Simulation summary

rev-vdW-DF2 predicts that the decomposition of CH3O* into CH3* and O* over the Mo/Si-terminated (110) facet of MoSi2 in its tetragonal phase has a d_TS(C-O), breaking bond of 1.86 Å, a magnitude of the imaginary vibrational wavenumber at the saddle point, slab kept rigid of 585 cm-1, a net Bader charge of the adsorbate at the transition state of -1.13 e and an E_ZPE(TS) − E_ZPE(IS) of -0.11 eV.
rev-vdW-DF2 gives HCOO* dissociation to HCO* + O* at the (111) surface of platinum a d_TS(C-O), breaking bond of 2.00 Å, a magnitude of the imaginary vibrational wavenumber at the saddle point, slab kept rigid of 216 cm-1, a net Bader charge of the adsorbate at the transition state of -0.70 e and an E_ZPE(TS) − E_ZPE(IS) of -0.08 eV.